{"compound": "Zr-substituted Ruddlesden-Popper Sr₅Ti₄O₁₃ (1 Zr on Ti sites per 2 f.u.)", "system": "zero stress, C2, axes of the ideal RP cell with a ≤ b", "method": "PBEsol on r²SCAN+rVV10 geometries", "remark": "not checked against measurements", "average strontium Born charge along a [e]": 2.46, "average Born dynamical charge of Sr along b [e]": 2.46, "average Born effective charge of Sr along the c axis [e]": 2.67, "average titanium Born charge along a [e]": 7.03, "average Born dynamical charge of Ti along b [e]": 7.03, "average Born effective charge of Ti along the c axis [e]": 6.27}
{"compound": "Ca-substituted Ruddlesden-Popper Sr₅Ti₄O₁₃ (1 Ca on Sr sites per 2 f.u.)", "system": "zero stress, P1, axes of the ideal RP cell with a ≤ b", "method": "PBEsol on r²SCAN+rVV10 geometries", "remark": "not checked against measurements", "average strontium Born charge along a [e]": 2.49, "average Born dynamical charge of Sr along b [e]": 2.49, "average Born effective charge of Sr along the c axis [e]": 2.60, "average calcium Born charge along a [e]": 2.33, "average Born dynamical charge of Ca along b [e]": 2.40, "average Born effective charge of Ca along the c axis [e]": 3.08}
{"compound": "SrZrO₃ (perovskite, 8 f.u. cell, 1 Cd in place of Sr)", "system": "zero stress, Pm, pseudocubic a ≤ b ≤ c", "method": "PBEsol on r²SCAN+rVV10 geometries", "remark": "not checked against measurements", "average strontium Born charge along a [e]": 2.47, "average Born dynamical charge of Sr along b [e]": 2.54, "average Born effective charge of Sr along the c axis [e]": 2.50, "average cadmium Born charge along a [e]": 2.29, "average Born dynamical charge of Cd along b [e]": 2.75, "average Born effective charge of Cd along the c axis [e]": 2.41}